Simulation summary

| Crystal | Space group | Case | Theory | Result |
|---|---|---|---|---|
| Cu3GaAl2Se6(11-2) slab | No. 5 | outermost layer 3 Se, subsurface Ga2Al, 3 Se and 3 Al, from the bulk band edges | r²SCAN | E_vac − E_CBM 4.16 eV |
| TbIrSi(001) slab | No. 62 | outermost layer Tb, subsurface Si | r²SCAN | Tb surface-atom displacement along the outward normal, referenced to the slab center -0.02 Å |